{"formula": "melt-quenched amorphous InGaZnO4 (quench rate 3 K/ps)", "case": "O atom (bonded to 2 Ga and 1 Zn; 3.30 Å from the defect) at interstitial H (charge +1; as a hydroxyl; nearest metals Zn at 2.4 Å, Zn at 2.5 Å, In at 2.6 Å, Ga at 2.9 Å and In at 3.0 Å)", "xc": "r²SCAN", "remark": "not checked against measurements; a learned potential made the glass; includes a lasting rearrangement of the glass; without the cell's charged background, about 0.2 eV higher per unit of positive charge; with the core hole its sign may differ", "initial-state O 1s core-level shift (CLS) from the mean O binding energy in the defect-free film [eV]": 0.03, "initial-state ΔBE(O 1s) vs. the same atom without the defect [eV]": 0.17}
{"formula": "theta-CuAl2", "sg": "I4/mcm", "case": "averaged over orientations, single crystal with fully diffuse surfaces", "xc": "r2SCAN + a Boltzmann size-effect model", "remark": "not checked against measurements; its bulk resistivity comes from a calculation that missed its lab check", "ρ_film (5 nm, 295 K) [μΩ cm]": 12.8, "ρ_film (10 nm, 295 K) [μΩ cm]": 9.32, "ρ_film (20 nm, 295 K) [μΩ cm]": 7.38, "ρ_film (50 nm, 295 K) [μΩ cm]": 6.16}
{"formula": "interstitial H at the asymmetric 52.2° grain boundary (3 -4 0)/(2 -11 10) (Σ75) in bcc Mo", "case": "site ranked 66 of 210 from the most stable by a learned potential, 0.67 solute atoms per nm²", "xc": "LAK + Landauer transport", "remark": "the same calculation in r2SCAN missed its lab check on pure metals' clean boundaries", "increase in resistance-area product over the clean boundary [fΩ m²]": 0.016, "area-specific resistance [fΩ m²]": 1.02, "mean probability of electron backscattering into the (3 -4 0) grain for incidence from that grain [%]": 53.9, "mean probability of electron backscattering into the (2 -11 10) grain for incidence from that grain [%]": 53.2, "areal Landauer conductance [×10¹⁵ S/m²]": 0.5276}
{"formula": "antipolar o-HfO2 (100) film (Pbca, freestanding, 6 cation layers thick)", "case": "orientation given for a 10.0 × 5.2 × 5.0 Å bulk cell, uncapped film at its equilibrium in-plane lattice constants, areas referred to the as-cut film", "xc": "r2SCAN+rVV10", "remark": "not checked against measurements", "mean bond length of surface oxygen with 2 cation neighbours [angstrom]": 1.98, "avg. Bader charge of surface O (CN = 2) [e]": -1.23, "mean bond length of surface oxygen with 4 cation neighbours [angstrom]": 2.21, "avg. Bader charge of surface O (CN = 4) [e]": -1.37}
{"formula": "hexagonal ZrIrSn", "sg": "P-62c", "case": "r2SCAN-optimized geometry", "xc": "PBEsol + Boltzmann transport with a constant mean free path", "remark": "not checked against measurements", "transverse orbital magnetoresistance ratio averaged over three axes for field times mean free path of 100 T nm [%]": 1.3, "transverse orbital magnetoresistance ratio averaged over three axes for field times mean free path of 1000 T nm [%]": 53, "orbital Δρ/ρ (B ∥ I, three-axis average, Bℓ = 100 T nm) [%]": 0.57, "orbital Δρ/ρ (B ∥ I, three-axis average, Bℓ = 1000 T nm) [%]": 21}
{"formula": "non-crystalline SiO2 with 4.1 surface OH groups per square nanometer", "case": "(2,4-dimethylpentadienyl)(ethylcyclopentadienyl)ruthenium adsorbed on a full inhibitor layer of trimethoxy(propyl)silane (bound by Si(nPr)(OMe)3 + H* → SiC5H13O2* + CH4O; 2.8 per nm²), in-plane cell area 1.45 nm², pressure of the gas 10 Pa", "xc": "transition-state theory on ωB97M-V//r2SCAN+rVV10", "remark": "not checked against measurements; one patch of a glass that a learned potential made; the slab has a lower form; with estimated vibrations", "log10 of the equilibrium fractional coverage by the intact molecule at 250 °C, ignoring reactions": -8.6}
{"formula": "Si-O bond-breaking step in wet etching of SiO2 (modeled by the SiF3-OSiH3 cluster) by liquid water", "case": "model with 3 extra explicit waters, reacting associatively in pure water", "xc": "ωB97M-V/SMD//B3LYP-D4", "remark": "this method missed its lab check", "ΔG(separated reactants → reactant complex) at 25 °C [kJ mol⁻¹]": 20.3, "first transition-state free energy referenced to the reactants at infinite separation (silicon–oxygen bond formation, 25 °C) [kJ mol⁻¹]": 27.6, "ΔG for forming the first intermediate, an adduct, from the separate reactants at 25 °C [kJ mol⁻¹]": 10.8, "ΔG(IM2) relative to isolated reactants (adduct, T = 25 °C) [kJ mol⁻¹]": 6.4, "TS3 free energy vs. free reactants (H transfer with Si-O bond rupture, 25 °C) [kJ mol⁻¹]": 28.0, "product-complex free energy at 25 °C, referenced to the free reactants [kJ mol⁻¹]": 17.4}
{"formula": "cleavage of the Si–N bond of the silicon nitride cluster model Si(NH2)2F-NHSiH3 by H3PO4 in aqueous solution", "case": "1 M etchant, 6 more waters treated explicitly, associative channel", "xc": "r2SCAN-D4/SMD//B3LYP-D4", "remark": "this method missed its lab check; the change with temperature is unreliable; probably overstates the barrier, as another protonated group would leave first; ωB97M-V's Si-N barriers are far below those from measured etch rates", "log10(k_Eyring/s⁻¹) per bond at 80 °C with 1 mol/L etchant": 7.9, "log10(k_Eyring/s⁻¹) per bond at 160 °C with 1 mol/L etchant": 9.0}